Computed values

Calculations on Co incorporated on the Ti sublattice (CoTi) in anatase (TiO2) (charge -1, spin 2, about Cs symmetry, nucleus: Ti with 6 O at 1.87 to 2.00 Å, 3.78 Å from the atom with the most spin) with HSE06 (remark: hardly checked against measurements for such a metal) yield a principal ⁴⁷Ti hyperfine value (smallest in size) of -0.58 MHz, a principal ⁴⁷Ti hyperfine value (middle in size) of -0.73 MHz, a principal ⁴⁷Ti hyperfine value (largest in size) of -1.33 MHz and a core-polarization part of the isotropic ⁴⁷Ti hyperfine coupling of 0.24 MHz.